Simulation summary

crystal & space group & case & method & remark & result \\
\hline
amorphous multicomponent oxide with In, Ga and Zn cations in a mole ratio of 1:3:2 & - & O atom (bonded to 1 In, 1 Ga and 1 Zn; 3.55 Å from the defect) at an O vacancy holding one H (charge -1; as H on metal; the missing O was bonded to 2 Ga and 2 Zn; nearest metals Ga at 1.8 Å, Zn at 2.2 Å, Ga at 2.4 Å, Zn at 3.3 Å and Ga at 3.6 Å) & HSE06 on r2SCAN geometries & such values missed their lab check; a learned potential made the glass; metals trap two of the electrons, and in HSE06 such forms are almost never as stable as charge +1 & C_Q (e²qQ/h) of ¹⁷O 6.76 MHz \\
wet-etch step in which aqueous F⁻ breaks the Sn-O bond of the SnO$_{2}$ cluster model SnF$_{3}$-OSn(OH)$_{3}$ & - & 3 additional explicit water molecules, 1 M etchant, pathway in which the metal first binds the incoming group & ωB97M-V/SMD//B3LYP-D4 & this method missed its lab check; rough, as its top isn't a saddle; the metal has fewer neighbors than in many solids, so may react far more easily than its film; the metal may hold too few waters; ωB97M-V's barriers on metals are below measured ones; forms with a further bridge, which can be much lower, were left out & gas-phase electronic energy component of the Gibbs free energy of activation at 25 °C 59.3 kJ/mol; continuum solvation contribution to ΔG‡ at 25 °C 27.0 kJ/mol; zero-point energy contribution to the Gibbs free energy of activation at 25 °C -3.7 kJ/mol; thermal enthalpy contribution to the Gibbs free energy of activation at 25 °C 1.2 kJ/mol; −TΔS contribution to ΔG‡ at 25 °C -4.3 kJ/mol \\
MoCl$_{5}$ on alpha-cristobalite SiO$_{2}$(101) bearing 4.9 surface Si-CH$_{3}$ groups per nm² & - & molecularly adsorbed at 0.61 per nm² & ωB97M-V//r2SCAN+rVV10 & not checked against measurements; at best metastable, as a reacted form is lower in r2SCAN+rVV10 & E$_{slab}$+ads − E$_{slab}$ − E$_{ads}$,free -0.44 eV \\
amorphous multicomponent oxide with In, Ga and Zn cations in a mole ratio of 10:1:1 & - & O atom (neighbours In at 2.05 Å (which has 3 O), In at 2.08 Å (5 O), In at 2.12 Å (5 O); 2.66 Å from the defect) at an O vacancy holding one H (charge 0; as H on metal; the missing O was bonded to 3 In and 1 Ga; nearest metals Ga at 1.8 Å, In at 2.3 Å, In at 2.5 Å, In at 2.8 Å and In at 3.5 Å) & HSE06 on r2SCAN geometries & not checked against measurements; a learned potential made the glass; it may ionize in a larger cell; this form is never the stable one in HSE06 & isotropic hyperfine interaction constant of the ¹⁷O nucleus -64.3 MHz; principal value of A(¹⁷O) with the smallest magnitude -49.5 MHz; principal value of A(¹⁷O) with the second-largest magnitude -50.6 MHz; principal ¹⁷O HFCC (largest in magnitude) -92.8 MHz \\
amorphous InGaZnO$_{4}$ with a low mass density of 5.53 g cm⁻³ & - & O atom (neighbours Zn at 2.03 Å (which has 4 O), In at 2.07 Å (5 O), In at 2.12 Å (5 O), In at 2.42 Å (4 O); 4.47 Å from the defect) at an O vacancy holding one H (charge 0; as H on metal; the missing O was bonded to 1 In, 1 Ga and 1 Zn; nearest metals Ga at 1.7 Å, Zn at 2.2 Å, In at 2.6 Å, Zn at 3.1 Å and Zn at 3.5 Å) & r2SCAN & not checked against measurements; a learned potential made the glass; this form is never the stable one in HSE06 & isotropic hyperfine interaction constant of the ¹⁷O nucleus -94.0 MHz; principal value of A(¹⁷O) with the smallest magnitude -82.0 MHz; principal value of A(¹⁷O) with the second-largest magnitude -83.0 MHz; principal ¹⁷O HFCC (largest in magnitude) -116 MHz \\
gas-phase protolysis Ti(N(CH3)2)3Cp + HCOOH → Ti(N(CH3)2)2(HCOO)Cp + HN(CH3)2 & - & - & ωB97M-V//ωB97X-D3(BJ) & - & Eckart tunnelling correction κ for the highest-energy TS at 100 °C 1; Eckart tunnelling correction κ for the highest-energy TS at 200 °C 1; Eckart tunnelling correction κ for the highest-energy TS at 300 °C 1; Eckart tunnelling correction κ for the highest-energy TS at 400 °C 1 \\
zinc-blende InP & F$\bar{4}$3m, cubic & indium on the phosphorus site ($\mathrm{In_{P}}$), net magnetization 3 μB (q = +1), 2 μB (q = 0) & DD-r2SCAN & such barriers missed their lab check, and real ones can be far lower & Marcus barrier for electron capture in charge state +1 0.27 eV; height of the crossing point above the initial-state minimum in the configuration coordinate diagram, hole capture at q = 0 0.28 eV; Marcus barrier height for hole trapping at the defect with charge 0 0.18 eV \\
amorphous gallium zinc oxide with an atomic Ga:Zn ratio of 1:1 & - & O atom (bonded to 2 Ga and 1 Zn; 3.28 Å from the defect) (the lower in shift of 2 such) at an O vacancy (charge +2; the missing O was bonded to 2 Ga and 1 Zn; nearest metals Ga at 2.0 Å, Ga at 2.4 Å, Zn at 2.7 Å, Ga at 3.5 Å and Ga at 3.7 Å) & r2SCAN & not checked against measurements; a learned potential made the glass; without the cell's charged background, about 0.2 eV higher per unit of positive charge; with the core hole its sign may differ & initial-state O 1s core-level binding energy shift relative to the O average in the defect-free film -0.04 eV; initial-state chemical shift of the O 1s XPS binding energy from the same atom's defect-free value 0.01 eV \\
single Sn adatom at an A step (with a square microfacet) of Ni(111) & - & - & RPBE & - & E$_{step}$ − E$_{terrace}$ (adatom at the lower step edge) -0.657 eV \\
O interstitial near the Si(001) interface with SiO$_{2}$ & - & d = 0.4 Å into Si from interface 1, 2-fold Si coordination for q = +2, 2-fold for q = -2 & TASK & one site in one model; shallow levels aren't counted; the defect moves or rebonds away from this site & charge state stable for all Fermi levels in the Si band gap 0.00 e \\
AlH2(CH3) adsorbed on Al/Cu-terminated θ-CuAl2(101) & - & - & rev-vdW-DF2 & - & change in zero-point energy upon adsorption 0.07 eV; net QTAIM charge on the adsorbate -0.35 e; work-function difference between the surface with and without the adsorbate, one adsorbate per 1.41 nm² -0.09 eV; largest harmonic frequency of the adsorbed species 3018 cm^-1 \\
bare (100) face of TiN & - & Si atom (in SiH2; bonded to 2 H, and to N of the surface) of the adsorbed product of the step SiH3* → SiH2* + H* (earlier: SiH3(NiPr2) dissociates at its bond to NiPr2), adsorbate coverage of 0.86 per nm² & r2SCAN ΔSCF on r2SCAN+rVV10 geometries & not checked against measurements; the product may have lower forms & vacuum-referenced Si 2p3/2 BE shift (adsorbate-free substrate's work function added) from the gas-phase SiH$_{3}$(NiPr$_{2}$) value for Si with bonds to 3 H and N -3.21 eV; initial-state part of the Si 2p3/2 shift (relative to Si bonded to 3 H and N in gaseous SiH3(NiPr2), after adding the adsorbate-free surface's work function) -0.23 eV; final-state (screening) part of the Si 2p3/2 shift (relative to Si bonded to 3 H and N in gaseous SiH3(NiPr2), after adding the adsorbate-free surface's work function) -2.98 eV \\
Cl/Mo$_{3}$Si(110) (adatom, Si-terminated surface, preadsorbed N at 14.8 nm⁻²) & - & 1.35 nm² of surface per periodic cell & rev-vdW-DF2 & this method missed its lab check on clean surfaces; the surface itself rearranges; the layer rearranges into a lower form than its reference; the layer has a lower arrangement that the search missed; may include a further rebuilding of the surface & chemisorption or physisorption energy (negative if bound) -3.99 eV \\
Ge(110)-H surface (one H on each top Ge atom) at an adsorbed HCl coverage of 0.7 per nm² & - & simulation cell with a 1.36 nm² cross-section parallel to the surface & r2SCAN+rVV10 & a rebuilt layer, which a real surface needn't reach & mean Bader charge before modification of surface Ge bonded to 1 Cl of the added atoms 0.31 e; mean Bader charge of surface Ge bonded to 1 added Cl, after modification 0.43 e; initial mean bond distance to back-bonded Ge neighbours, intact bonds, for surface Ge that takes up 1 added Cl 2.433 Å; final mean length of surviving Ge–Ge back bonds at surface Ge coordinated by 1 added Cl 2.431 Å \\
a Si dangling bond (backed by two C and one N) with Sb in place of the Si near the interface of nitrided SiO2 on 4H-SiC(11-20) & - & 0.7 Å into the 4H-SiC from interface 2 & HISS & one site in one model; not checked against measurements & passivation reaction energy (negative if exothermic) exchanging atoms with rhombohedral Sb and Si (Fermi level at mid-gap of 4H-SiC) 0.43 eV \\
single interstitial Re atom in a-Ta$_{50}$C$_{25}$N$_{25}$ & - & relaxed from the largest voids, site-averaged & RPBE on r2SCAN geometries & the same calculation in r2SCAN missed its lab check; a learned potential made the glass; a lower path may be missing; the glass settled further at some sites; single hops understate the barrier to diffusion & energy barrier of the most facile single hop 2.01 eV; E$_{sol}$(TS) of the lowest-barrier hop, ref. bulk Re 2.79 eV \\
thermal atomic layer deposition of copper on Cu(111) from Cu(hfac)(cod) and Si$_{2}$H$_{6}$, dosed in that order & - & doses: 10 Pa for 2 s then 100 Pa for 10 s, with 5 s purges, cod: 1,5-cyclooctadiene, hfac: hexafluoroacetylacetonate & a mean-field microkinetic model on rev-vdW-DF2 (worse than guessing on published processes) & this model missed its lab check; the precursor already loosens a ligand as it lands; the model has no sink for the precursor's carbon, so any that stays limits growth; no growth of Cu, with solid C favoured; that may be false, as this functional puts deposition too far uphill; not yet steady & net Cu GPC at 100 °C 0.019 atoms/nm²; net Cu GPC at 200 °C 0.024 atoms/nm² \\
hexagonal La$_{2}$O$_{3}$ & P$\bar{3}$m1, trigonal & silicon–vacancy complex ($\mathrm{Si_{La}}$–$\mathrm{V_{O}}$), charge +2, spin 1/2, on the O site with 6 La at a mean 2.73 Å, about Cs symmetry, nucleus: La with 7 O at 2.38 to 2.75 Å, 6.13 Å from the atom with the most spin & DD-PBE0 on HSE06 geometries & the isotropic part lacks core polarization & A$_{iso}$(¹³⁹La) 12.9 MHz; anisotropic ¹³⁹La hyperfine coupling constant b (A∥ = a + 2b) 0.24 MHz \\
one Fe atom on free-standing monolayer 1H-WSe2 with O in place of one Se of the upper face & - & - & RPBE on r2SCAN+rVV10 geometries & not checked against measurements; assumes that the spin changes freely & top-to-bottom penetration barrier (E$_{b}$) from the as-landed adsorbed state 1.33 eV; energy barrier for penetration through the sheet from below, measured from the landing site 1.41 eV \\
monoclinic (P21/c) ZrO2 with La on 12.5% of the cation sites and compensating vacancies on 3.12% of the O sites & - & clamped to the polar phase's (001) plane at +2% biaxial strain, in its own lowest orientation, one quasi-random Zr28La4O62 cell & r2SCAN & not checked against measurements; the polar phase is strongly distorted & total energy difference with respect to the Pca2_1 ferroelectric film -37.1 meV per formula unit \\
aqueous [Mn(SO4)(OH)(H2O)4]⁻ & - & distorted octahedral, sextet, ligand bound by 1 sulfuryl O; ligand, in any protonation state: sulfate & ωB97M-V/SMD//B3LYP-D4 with no outer waters & - & E(HOMO) -8.720 eV; energy of the lowest unoccupied molecular orbital (which may be diffuse) 0.602 eV; ΔE$_{solv}$ (continuum model) -411.8 kJ/mol; total dipole moment (COM origin) 19.36 D \\
gaseous CoCp2 & - & name: bis(cyclopentadienyl)cobalt & binary-encounter-Bethe (BEB) theory on G0W0 levels//ωB97X-D3(BJ) & not checked against measurements; a ground state's spin is unsure & maximum total electron ionization cross section σ$_{max}$ 29.0 Å²; electron kinetic energy at the ionisation cross-section peak (E$_{peak}$) 76 eV \\
Si–N bond cleavage by aqueous OH⁻ in the silicon nitride cluster model SiF$_{3}$-N(SiH$_{3}$)$_{2}$ & - & associative pathway, 2 additional explicit waters, etchant concentration 1 mol/L & r2SCAN-D4/SMD//B3LYP-D4 & this method missed its lab check; ωB97M-V's Si-N barriers are far below those from measured etch rates & Gibbs free energy of activation ΔG‡ at 25 °C for the greatest climb from the reactants or any previously reached minimum 68.1 kJ/mol; log10 of the per-bond transition state theory rate in s⁻¹ at 25 °C in 1 M etchant 0.9 \\
alpha-Al$_{2}$O$_{3}$ & - & germanium–silicon complex ($\mathrm{Ge_{Al}}$–$\mathrm{Si_{Al}}$), lowest formation energy configuration for each q & DD-r2SCAN & not checked against measurements & P$_{min}$ (q = 0), lowest principal value of the elastic dipole tensor P$_{ij}$ (P > 0 for expansion) 10.0 eV; middle principal value of the elastic dipole tensor P$_{ij}$ at q = 0 (positive = expands the crystal) 16.7 eV; P$_{1}$ in the 0 charge state (elastic dipole principal values ordered P$_{1}$ ≥ P$_{2}$ ≥ P$_{3}$, positive for dilatation of the crystal) 16.7 eV \\
Ti$_{2}$AlC & P6$_{3}$/mmc, hexagonal & cleavage along the (10$\bar{1}$0) plane, MAX-phase structure, a corrugated cut whose sides interlock by 0.88 Å, with Al outermost on both sides & PBEsol on rescaled r2SCAN geometries & not checked against measurements; may be of another magnetic state & relaxed work of separation W$_{sep}$ in the 1×1 surface cell (both surfaces combined) 4.42 J/m² \\
amorphous multicomponent oxide with In, Ga and Zn cations in a mole ratio of 1:1:2 & - & Ga atom (bonded to 4 O; 3.51 Å from the defect) at an O vacancy holding one H (charge -1; as H on metal; the missing O was bonded to 1 In, 1 Ga and 2 Zn; nearest metals In at 1.7 Å, Zn at 2.1 Å, Zn at 2.2 Å, Ga at 2.6 Å and Ga at 3.5 Å) & HSE06 on r2SCAN geometries & such values missed their lab check; a learned potential made the glass; metals trap two of the electrons, and in HSE06 such forms are almost never as stable as charge +1 & gallium-71 quadrupolar coupling C_Q 25.8 MHz \\
Si dangling bond (backed by two Si and one Ge) with added H near the interface of nitrided SiO2 on Si0.75Ge0.25(110) strained to Si & - & d$_{int}$ = 0.7 Å (in Si$_{0.75}$Ge$_{0.25}$, from interface #1) & HISS & one site in one model; shallow levels aren't counted; a lower structure may be missing & charge state with the lowest formation energy at every Fermi level in the Si$_{0.75}$Ge$_{0.25}$ gap 0.00 e \\
clean (001) surface of InAs in the β2(2×4) structure & - & reaction H2S(g) → SH* + H* (dissociative adsorption; SH goes to the In atom and H to the As atom) at a threefold atom at the trench's edge and the dimer atom that it bears (bare In and bare As), cell cross-section 2.96 nm² parallel to the surface & r2SCAN+rVV10 & - & zero-point correction to E$_{a}$ from the adsorbed state -0.10 eV; ZPE correction to the transition state energy, referenced to the separated reactants -0.04 eV; ΔE$_{ZPE}$ of adsorption, prior to reaction 0.06 eV; ZPE(product) − ZPE(separated reactants) 0.04 eV \\
amorphous In-Zn oxide (In:Zn = 2:1) & - & O atom (bonded to 2 In and 1 Zn; to 3 In and 1 Zn without the defect; 1.68 Å from the defect) at interstitial H (charge -1; as a hydroxyl; nearest metals In at 2.4 Å, In at 2.7 Å, In at 2.7 Å, In at 2.8 Å and Zn at 2.8 Å) & r2SCAN & not checked against measurements; a learned potential made the glass; the structure isn't a minimum in HSE06; it may ionize in a larger cell; metals trap two of the electrons, and in HSE06 such forms are almost never as stable as charge +1; without the cell's charged background, about 0.2 eV higher per unit of positive charge; with the core hole its sign may differ & initial-state O 1s core-level binding energy shift relative to the O average in the defect-free film -0.25 eV; initial-state chemical shift of the O 1s XPS binding energy from the same atom's defect-free value -0.55 eV \\
Hf$_{0.5}$Zr$_{0.5}$O$_{2}$:La,P (3.12 and 3.12 cat%, respectively) in the monoclinic P21/c phase & - & σ = 0, single SQS configuration, Hf$_{15}$Zr$_{15}$LaPO$_{64}$ & LDA & - & mean strain-clamped static permittivity, electronic plus ionic 19.0; lowest principal static κ at fixed strain 15.9; intermediate principal clamped static permittivity ε^S 19.8; largest principal static relative permittivity ε^S 21.2 \\
reaction Hf(MeCp)2(NH)* → Hf(MeCp)(NH)* + (MeCp)* on Hf/N-terminated HfN(100) & - & - & harmonic transition-state theory on RPBE//rev-vdW-DF2 & - & log₁₀(k_−1/s⁻¹), reverse step, per site with θ = 1 for each reacting adsorbate, T = 300 °C 8.0 \\
Ru substituted for one Ta atom 0.6 Å beneath the N-terminated (10$\bar{1}$1) surface of ε-TaN & - & - & rev-vdW-DF2 & - & Ru height above the topmost atoms of the clean surface -0.73 Å; distance of Ru from the ideal lattice position 0.22 Å; shortest Ru–N distance 2.04 Å; shortest Ru–Ta distance 2.75 Å; AIM atomic charge q_Ru 0.36 e; maximum relaxation distance of any host atom 0.09 Å \\